Simulation summary

3C-SiC (space group F-43m), Ti on C's site, charge +1, 1 unpaired electron, Ti relaxed off the site, like an interstitial beside a vacancy, no free-carrier scattering
functional: HSE06 (partly with r2SCAN force constants) + T-matrix and Boltzmann transport
remark: the same calculation in r2SCAN missed its lab check on dopants that give free carriers; the defect's scattering is probably a little low; leaves out scattering by the defect's spin or reorientation; may not be converged in the phonon mesh; rough, as it's largely extrapolated to long waves; from a small supercell, whose images affect the defect strongly
phonon thermal conductivity at 300 K and a defect density of 1 × 10²¹ cm⁻³: 76.2 W/mK